Simulation summary

4H-SiC (P63mc), interstitial Ti, in the lowest form on its migration path / HSE06 (remark: the supercell may bias an open shell's anisotropy; not checked against measurements) / lowest principal value of the elastic dipole tensor for q = +2, EF = E_VBM (positive = expansive): 8.2 eV / intermediate principal value of the elastic dipole tensor (positive = expansive) for charge state +2, Fermi level at the VBM: 22.6 eV / largest principal elastic dipole component, q = +2, Fermi level referenced to and set at the VBM (positive sign for lattice dilation): 22.6 eV